Simulation summary

- Al1 Br1 Cu1 Ga1 S3 [Cm, monoclinic]: SCAN+rVV10 (remark: doubtful: it includes the strain energy of another functional's geometry) ΔE_mix vs. Cm CuGa₂S₃Br and Cm CuAl₂S₃Br -3.398 meV/atom